Simulation summary

With DFT-r2SCAN, we obtain for LaPO4 (space group P6222) a highest polar longitudinal frequency of 1139 cm-1.
Calculations on Cl1 H2 O2 Yb1 (space group Pnma) with r2SCAN+rVV10 and HSE06 yield a highest polar longitudinal frequency of 3706 cm-1.
Calculations on Ta2Co2GaSb (space group I-42d) with DFT-r2SCAN yield a highest polar longitudinal frequency of 331 cm-1.
Calculations on Ba1 Cu1 F1 S1 (space group P4/nmm) with DFT-r2SCAN yield a highest polar longitudinal frequency of 374 cm-1.
Calculations on type-II clathrate Ge with DFT-r2SCAN yield a highest polar longitudinal frequency of 281 cm-1. Experiment gives Ge (diamond, Fd-3m) a zone-centre LO phonon of 300.6 cm⁻¹ (300 K).
Calculations on BaMo2TeO9 (space group P21) with DFT-r2SCAN yield a highest polar longitudinal frequency of 946 cm-1.
Calculations on CsBrF6 (space group R-3) with DFT-r2SCAN yield a highest polar longitudinal frequency of 589 cm-1.
Calculations on Al2 Mg2 S5 (space group P-3m1) with r2SCAN and r2SCAN+rVV10 yield a highest polar longitudinal frequency of 596 cm-1.
With r2SCAN and r2SCAN+rVV10, we obtain for Ba1 Sn1 Te2 (space group P2_1/c) a highest polar longitudinal frequency of 158 cm-1.
With DFT-r2SCAN, we obtain for La2(SeO4)3 (space group R-3c) a highest polar longitudinal frequency of 976 cm-1.
With DFT-r2SCAN, we obtain for F1 K2 O10 Sc1 Si4 (space group I4/m) a highest polar longitudinal frequency of 1168 cm-1.
Calculations on La2 Mo3 O12 (space group P-42_1m) with DFT-r2SCAN yield a highest polar longitudinal frequency of 987 cm-1.
Calculations on Br2 Ca3 Cu2 O4 (space group I4/mmm) with r2SCAN+rVV10 and HSE06 yield a highest polar longitudinal frequency of 685 cm-1.
Calculations on Mn2 Na2 Se3 (space group C2/c) with r2SCAN and HSE06 yield a highest polar longitudinal frequency of 262 cm-1.
With r2SCAN+U and HSE06, we obtain for Na6MnO4 (space group P63mc) a highest polar longitudinal frequency of 562 cm-1.
Calculations on Ba2 Mg1 O6 U1 (space group Fm-3m) with DFT-r2SCAN (remark: has imaginary modes) yield a highest polar longitudinal frequency of 676 cm-1.
Calculations on Cs1 Fe1 O7 P2 (space group P2_1/c) with r2SCAN+U and HSE06 yield a highest polar longitudinal frequency of 1252 cm-1.
With r2SCAN+U and HSE06, we obtain for K2Fe(SO4)2·2H2O (space group P-1) a highest polar longitudinal frequency of 3628 cm-1.
With r2SCAN and r2SCAN+rVV10, we obtain for S1 Se1 W1 (space group P-6m2) a highest polar longitudinal frequency of 429 cm-1.
With DFT-r2SCAN, we obtain for MnAlSi (space group I4mm) a highest polar longitudinal frequency of 512 cm-1.
With DFT-r2SCAN, we obtain for Cu2ZnSiSe4 (space group I-4) a highest polar longitudinal frequency of 405 cm-1.
Calculations on β-GaAlO3 with DFT-r2SCAN yield a highest polar longitudinal frequency of 851 cm-1.
With DFT-r2SCAN, we obtain for Ba3 O9 Sc4 (space group R-3) a highest polar longitudinal frequency of 724 cm-1.
Calculations on Al5 Bi3 O12 (space group Ia-3d) with DFT-r2SCAN yield a highest polar longitudinal frequency of 800 cm-1.
Calculations on Ba2 N2 O11 Ti6 (space group Cm) with DFT-r2SCAN yield a highest polar longitudinal frequency of 884 cm-1.
With DFT-r2SCAN, we obtain for Ag2 Ba1 S2 (space group P-3m1) a highest polar longitudinal frequency of 243 cm-1.
With DFT-r2SCAN, we obtain for Al2 C1 O1 (space group P-4m2) a highest polar longitudinal frequency of 956 cm-1.
With DFT-r2SCAN, we obtain for As1 Li1 O4 Rb2 (space group Cmc2_1) a highest polar longitudinal frequency of 875 cm-1.
With r2SCAN and r2SCAN+rVV10, we obtain for Cu1 Sc1 Se2 Sr1 Te1 (space group Cmcm) a highest polar longitudinal frequency of 261 cm-1.
Calculations on Br4 Mn1 Rb2 (space group I4/mmm) with r2SCAN+U+rVV10 and HSE06 yield a highest polar longitudinal frequency of 216 cm-1.
Calculations on Au2 Ca1 F8 (space group I422) with DFT-r2SCAN yield a highest polar longitudinal frequency of 631 cm-1.
With DFT-r2SCAN, we obtain for As2 Ca2 Mg2 O1 (space group I4/mmm) a highest polar longitudinal frequency of 468 cm-1.